Computed values

When B1 cadmium oxide is calculated with optPBE-vdW, the elastic constant C44 is 46.18 GPa, the Poisson's ratio (Hill average) is 0.337, the longitudinal speed of sound in a polycrystal is 4.921 km/s, the transverse speed of sound in a polycrystal is 2.438 km/s and the elastic Debye temperature is 340.1 K. Experimentally, CdO (Fm-3m) has a Debye temperature of 415 K (cubic).

When Ag3InSn2 [P6/mmm] is calculated with MACE-MPA-0 (machine-learned potential), the elastic constant C44 is 5.24 GPa, the Poisson's ratio (Hill average) is 0.401, the longitudinal speed of sound in a polycrystal is 2.811 km/s, the transverse speed of sound in a polycrystal is 1.141 km/s and the elastic Debye temperature is 132.0 K.

We ran r2SCAN meta-GGA on BaPtPb3 [I4mm] and found that its elastic constant C44 is 14.98 GPa, its Poisson's ratio (Hill average) is 0.365, its longitudinal speed of sound in a polycrystal is 2.707 km/s, its transverse speed of sound in a polycrystal is 1.248 km/s and its elastic Debye temperature is 134.7 K.

We ran PET-OMat-S (machine-learned potential) on PtSi (platinum silicide) [P6_3/mmc] and found that its elastic constant C44 is 59.11 GPa, its Poisson's ratio (Hill average) is 0.349, its longitudinal speed of sound in a polycrystal is 4.622 km/s, its transverse speed of sound in a polycrystal is 2.224 km/s and its elastic Debye temperature is 294.9 K.

We ran SevenNet-l3i5 (machine-learned potential) on Zn2Hg2STe3 [R3m] and found that its elastic constant C44 is 13.36 GPa, its Poisson's ratio (Hill average) is 0.334, its longitudinal speed of sound in a polycrystal is 3.078 km/s, its transverse speed of sound in a polycrystal is 1.537 km/s and its elastic Debye temperature is 164.2 K.

We ran SevenNet-l3i5 (machine-learned potential) on WCo2Ni [I-4m2] and found that its elastic constant C44 is 158.5 GPa and its Poisson's ratio (Hill average) is 0.338.

When Fe2NiAl3 [P4/mmm] is calculated with PET-OMat-S (machine-learned potential), the elastic constant C44 is 127.3 GPa, the Poisson's ratio (Hill average) is 0.271, the longitudinal speed of sound in a polycrystal is 6.983 km/s, the transverse speed of sound in a polycrystal is 3.913 km/s and the elastic Debye temperature is 568.5 K.

We ran SevenNet-0 (machine-learned potential) on Ca5Au4Ga [P4/mmm] and found that its elastic constant C44 is 18.18 GPa, its Poisson's ratio (Hill average) is 0.341, its longitudinal speed of sound in a polycrystal is 3.096 km/s, its transverse speed of sound in a polycrystal is 1.521 km/s and its elastic Debye temperature is 175.1 K.

We ran SevenNet-0 (machine-learned potential) on PtCu2Al3 [P4/mmm] and found that its elastic constant C44 is 36.08 GPa and its Poisson's ratio (Hill average) is 0.424.

We ran SevenNet-0 (machine-learned potential) on HfZr5N6 [P-62m] (using the HfZr5O6 cell parameters) and found that its elastic constant C44 is 66.12 GPa, its Poisson's ratio (Hill average) is 0.364, its longitudinal speed of sound in a polycrystal is 6.058 km/s, its transverse speed of sound in a polycrystal is 2.802 km/s and its elastic Debye temperature is 402.8 K.

We ran PET-OMat-S (machine-learned potential) on Nb2Fe3Al [P4/mmm] and found that its elastic constant C44 is 70.70 GPa, its Poisson's ratio (Hill average) is 0.323, its longitudinal speed of sound in a polycrystal is 6.036 km/s, its transverse speed of sound in a polycrystal is 3.084 km/s and its elastic Debye temperature is 430.6 K.

We ran HISS on La2Ni2O7 [Fd-3m] and found that its elastic constant C44 is 118.2 GPa, its Poisson's ratio (Hill average) is 0.289, its longitudinal speed of sound in a polycrystal is 7.133 km/s, its transverse speed of sound in a polycrystal is 3.886 km/s and its elastic Debye temperature is 567.5 K.